Sn4ZnAu3Sr2 [P-4m2] by DFT (r2SCAN) -> mean imaginary part of the interband dielectric function from 800 to 2500 nm 24
ZrGeAs [P4/nmm] by DFT (r2SCAN) -> real part of the relative permittivity at 633 nm 10, imaginary relative permittivity (2nk) at 633 nm 15
AlIrTi6 [Amm2] by DFT (r2SCAN) -> E_f -0.4 eV atom⁻¹
FePrGe2O7 [P21/c] by r2SCAN+U -> n(Pr 5d) per atom summed over filled states 1.1, barycentre of the filled part of the Pr 5d band referenced to the valence band edge Ev -2.81 eV, n(Fe 3d) per atom summed over filled states 5.6, barycentre of the filled part of the Fe 3d band referenced to the valence band edge Ev -5.44 eV, n(Ge 4s) per atom summed over filled states 0.5, barycentre of the filled part of the Ge 4s band referenced to the valence band edge Ev -7.22 eV
hcp Ir by DFT (r2SCAN) -> second-order elastic constant C11 651 GPa, second-order elastic constant C12 217 GPa, second-order elastic constant C13 254 GPa, second-order elastic constant C33 634 GPa, second-order elastic constant C44 94.6 GPa
AlYPb2S5 [Cmc21] by DFT (r2SCAN) -> volume 24 Å³ per atom
Sn4AsTe2S [P2/m] by r2SCAN+rVV10 -> N(EF) 0.33 per eV per atom
Cr3WB4 [Imm2] by DFT (r2SCAN) -> E_f -0.4 eV atom⁻¹
MgAgAs-type SnAuEr by DFT (r2SCAN) -> n(Er 5d) per atom summed over filled states 2.2, barycentre of the filled part of the Er 5d band referenced to the valence band edge Ev -2.99 eV, n(Au 5d) per atom summed over filled states 9.5, barycentre of the filled part of the Au 5d band referenced to the valence band edge Ev -5.69 eV, n(Sn 5s) per atom summed over filled states 1.4, barycentre of the filled part of the Sn 5s band referenced to the valence band edge Ev -7.83 eV
AlZnPdRh [P4mm] by DFT (r2SCAN) -> real part of the relative permittivity at 633 nm -2.9, imaginary relative permittivity (2nk) at 633 nm 14
Mg2AuZn [P21/m] by DFT (r2SCAN) -> second-order elastic constant C46 2.9 GPa
Mg6ScY2 [P6/mmm] by DFT (r2SCAN) -> real part of the relative permittivity at 633 nm -9.2, imaginary relative permittivity (2nk) at 633 nm 15
PtPd4Mg5 [P4/mmm] by DFT (r2SCAN) -> PDOS(EF) of palladium 4d orbitals per eV per atom of Pd 0.14, PDOS(EF) of platinum 5d orbitals per eV per atom of Pt 0.23
AlPt3Ca2Ge4 [P-4m2] by DFT (r2SCAN) -> calculated Eg 0.0 eV
La4Ni3Ge8 [Pmm2] by DFT (r2SCAN) -> dNN(Ni–Ge) 2.37 Å, Ge–Ge nearest-neighbor distance 2.57 Å, dNN(La–Ge) 3.14 Å
Pt3LaAs [I4mm] by DFT (r2SCAN) -> N(EF) 0.47 per eV per atom